Calculated properties

YbCd₂Sb₂ (space group P3̄m1, #164) | r²SCAN+rVV10 | calculated VBM–CBM gap: 0.00 eV
C10H10N2O (space group P-1) | HSE06 | calculated VBM–CBM gap: 3.69 eV
Ti₃SnO₈ (space group P2, #3) | GW (G0W0@r²SCAN) | calculated VBM–CBM gap: 4.16 eV
IrPdZnGa (space group P4mm, #99) | r2SCAN | calculated VBM–CBM gap: 0.00 eV